First-principles data

HfSnS3Se (space group Cm), -2.4% uniaxial strain along [010], other dimensions held; r2SCAN+D3(BJ); mean distance to the nearest neighbour: 2.544 Å; shortest distance from Se to its first shell of neighbours: 2.669 Å; longest distance from Se to its first shell of neighbours: 2.671 Å
rhombohedral bismuth (space group R-3m, No. 166), (10-10) biaxial strain, ε∥ = +2%, ε⊥ = 0; r2SCAN meta-GGA; mean distance to the nearest neighbour: 3.082 Å; shortest distance from Bi to its first shell of neighbours: 3.082 Å; longest distance from Bi to its first shell of neighbours: 3.731 Å
inverse Heusler GaFeTi₂ (space group F-43m, No. 216), +2.4% [111] uniaxial strain, lateral dimensions fixed; r2SCAN meta-GGA; mean distance to the nearest neighbour: 2.614 Å; shortest distance from Fe to its first shell of neighbours: 2.602 Å; longest distance from Fe to its first shell of neighbours: 2.736 Å
orthorhombic SnSc₄Se₃ (space group Cmmm, No. 65), (010) biaxial strain, ε∥ = -2.25%, ε⊥ = 0; r2SCAN meta-GGA; mean distance to the nearest neighbour: 2.713 Å; shortest distance from Sc to its first shell of neighbours: 2.675 Å; longest distance from Sc to its first shell of neighbours: 2.816 Å
monoclinic Bi₂CaIn₄ (space group C2/m, No. 12), lattice parameters set to Li₄CaBi₂ values; DFT (PBEsol); mean distance to the nearest neighbour: 2.958 Å; mean distance from the In site to its first shell of neighbours: 3.109 Å
Zr4PSe5 (space group C2/m), +2.4% biaxial strain in the (001) plane, other dimensions held; r2SCAN meta-GGA; mean distance to the nearest neighbour: 2.670 Å; shortest distance from Se to its first shell of neighbours: 2.686 Å; longest distance from Se to its first shell of neighbours: 2.870 Å
Fe2Pd3Pt2Ni (space group Amm2), on the lattice of Fe2Co3Pt2Ni; DFT (PBEsol); mean distance to the nearest neighbour: 2.403 Å; mean distance from the Pd site to its 13 nearest neighbours: 2.637 Å
rhombohedral Nb₂Ti₂B₃ (space group R-3m, No. 166), lattice parameters set to Ti₂Nb₂C₃ values; r2SCAN meta-GGA; mean distance to the nearest neighbour: 2.194 Å; mean distance from the B site to its 6 nearest neighbours: 2.199 Å
cubic Mo₂Ti (space group Fd-3m, No. 227), lattice parameters set to ZrMo₂ values; r2SCAN meta-GGA; mean distance to the nearest neighbour: 2.842 Å; mean distance from the Ti site to its 16 nearest neighbours: 3.186 Å
rhombohedral ordered InP₀.₂₅Sb₀.₇₅ (space group R3m, No. 160), -2.25% [0001] uniaxial strain, lateral dimensions fixed; r2SCAN meta-GGA; mean distance to the nearest neighbour: 2.711 Å; shortest distance from P to its first shell of neighbours: 2.539 Å; longest distance from P to its first shell of neighbours: 2.691 Å
monoclinic RhNiCo₂W₂ (space group C2, No. 5), (001) biaxial strain, ε∥ = +1.6%, ε⊥ = 0; r2SCAN meta-GGA; mean distance to the nearest neighbour: 2.593 Å; shortest distance from Co to its first shell of neighbours: 2.573 Å; longest distance from Co to its first shell of neighbours: 2.781 Å
Sr2InBi5 (space group Cmmm), +4.5% shear strain between [100] and [010]; r2SCAN meta-GGA; mean distance to the nearest neighbour: 3.448 Å; shortest distance from Sr to its first shell of neighbours: 3.456 Å; longest distance from Sr to its first shell of neighbours: 3.685 Å
monoclinic Cd₅SnSe₃TeS₂ (space group Cm, No. 8), +3% shear deformation between [010] and [100]; r2SCAN meta-GGA; mean distance to the nearest neighbour: 2.775 Å; shortest distance from Sn to its first shell of neighbours: 2.828 Å; longest distance from Sn to its first shell of neighbours: 2.953 Å
trigonal Ge₃Si₂C (space group P3m1, No. 156), +4.5% shear deformation between [11-20] and [0001]; r2SCAN meta-GGA; mean distance to the nearest neighbour: 2.184 Å; shortest distance from C to its first shell of neighbours: 2.004 Å; longest distance from C to its first shell of neighbours: 2.231 Å
C12H14N2O2Se4 (space group P21/c), on the lattice of C12H14N2O2S4; HSE06+D3; mean distance to the nearest neighbour: 1.238 Å; mean distance from the Se site to its first shell of neighbours: 1.839 Å
trigonal Fe₅Ge (space group P-3m1, No. 164), lattice parameters set to Fe₅Sn values; DFT (PBEsol); mean distance to the nearest neighbour: 2.496 Å; mean distance from the Ge site to its 14 nearest neighbours: 2.706 Å
monoclinic W₃Sr₂O₈ (space group C2/m, No. 12), lattice parameters set to Sr₂V₃O₈ values; r2SCAN meta-GGA; mean distance to the nearest neighbour: 2.039 Å; mean distance from the W site to its 6 nearest neighbours: 2.064 Å
monoclinic PS₃F (space group Pc, No. 7), (100) biaxial strain, ε∥ = +3.6%, ε⊥ = 0; HSE06+D3; mean distance to the nearest neighbour: 1.816 Å; shortest distance from S to its first shell of neighbours: 1.889 Å; longest distance from S to its first shell of neighbours: 2.119 Å
orthorhombic AgIrHf (space group Cmcm, No. 63), lattice parameters set to HfIrCu values; r2SCAN meta-GGA; mean distance to the nearest neighbour: 2.601 Å; mean distance from the Ag site to its 12 nearest neighbours: 2.832 Å
tetragonal HfCs₂Br₅I (space group I4mm, No. 107), (110) biaxial strain, ε∥ = +2%, ε⊥ = 0; HSE06 hybrid DFT; mean distance to the nearest neighbour: 2.952 Å; shortest distance from Cs to its first shell of neighbours: 4.035 Å; longest distance from Cs to its first shell of neighbours: 4.080 Å
hexagonal NiCu₃ (space group P6₃/mmc, No. 194), lattice parameters set to Cu₃Al values; r2SCAN meta-GGA; mean distance to the nearest neighbour: 2.561 Å; mean distance from the Ni site to its 12 nearest neighbours: 2.571 Å
ZrCo3 (space group Pm-3m), on the lattice of ZrIr3; DFT (PBEsol); mean distance to the nearest neighbour: 2.782 Å; mean distance from the Co site to its 12 nearest neighbours: 2.782 Å
cubic Fe₄MnTi (space group F-43m, No. 216), +1.12% shear deformation between [001] and [110]; DFT (PBEsol); mean distance to the nearest neighbour: 2.449 Å; shortest distance from Mn to its first shell of neighbours: 2.719 Å; longest distance from Mn to its first shell of neighbours: 2.868 Å
Ni3AuSn2Sb (space group Cm), +3% biaxial strain in the (001) plane, other dimensions held; r2SCAN meta-GGA; mean distance to the nearest neighbour: 2.599 Å; shortest distance from Au to its first shell of neighbours: 2.633 Å; longest distance from Au to its first shell of neighbours: 2.854 Å